Calculations on a Ti atom (bonded to 4 N at 2.02 to 2.10 Å and 1 O at 2.35 Å; 2.2 Å from the defect's centre; in the electrode's outer plane) at an N vacancy (in the electrode's outer plane) in a stack of monoclinic HfO2(010) between TiN(001) electrodes with PBEsol ΔSCF on r2SCAN geometries (remark: atoms' shifts narrowly missed their lab check; one small model of the interface; the stack has a lower, rebuilt form) yield a Ti 2p3/2 core-electron binding energy (CEBE) from the Fermi level, with one-line calibration to experiment of 455.19 eV, a Ti 2p BE shift vs. the mean BE inside the defect-free electrode of -0.33 eV, an initial-state contribution to the Ti 2p core-level shift relative to the mean line position inside the electrode without the defect of -0.29 eV and a final-state shift ΔE<sub>final</sub>(Ti 2p) from the defect-free electrode-interior average of -0.04 eV. With RPBE//rev-vdW-DF2, we obtain for (CH<sub>3</sub>)<sub>3</sub>CNH<sub>2</sub>(ads) on NH-precovered Ir(111) with a NH areal density of 7.8 × 10^14 cm⁻² (1.03 nm² of surface per periodic cell) (remark: the same calculation in rev-vdW-DF2 missed its lab check on clean surfaces; the layer has a lower arrangement that the search missed) an E<sub>ad</sub> (negative = bound) of 0.06 eV. With rev-vdW-DF2, we obtain for the reaction SiCH3* → CH3* + Si* on Si-terminated NiSi2(111) precovered with 5.2 CH3 per nm² (1.15 nm² of surface per periodic cell) (remark: this method missed its lab check on clean surfaces' barriers) an activation barrier relative to the adsorbed reactant of 1.04 eV, an E<sub>a</sub>,rev (from separately adsorbed products) of 1.24 eV and a transition-state energy relative to that on the clean surface, both referenced to the gas phase of 0.16 eV. Calculations on the aqueous oxidation of the Ge-Ge bond of GeH(OH)2-GeH3 (a cluster model of germanium) by H2O2 with F⁻ (3 further explicit waters, etchant at 1 mol/L, its parts already together, multistep oxidation) with LC-ωPBE-D3(BJ)/SMD//B3LYP-D4 (remark: this method missed its lab check) yield a relative Gibbs energy of the pre-reactive complex (25 °C, separated reactants as zero) of 18.3 kJ mol⁻¹, a free energy of TS1 with respect to the isolated reactants at 25 °C (Ge–O formation with 2 H transfers) of 73.3 kJ mol⁻¹, a G<sub>rel</sub> of the intermediate (adduct, 25 °C, separated reactants as reference) of 61.0 kJ mol⁻¹, a free energy of the second transition state (Ge–O bond forming, Ge–Ge and O–O bonds breaking, hydrogen transfer) with respect to the isolated reactants at 25 °C of 153.8 kJ mol⁻¹ and a Gibbs free energy of the product complex relative to the separated reactants at 25 °C of -368.1 kJ mol⁻¹.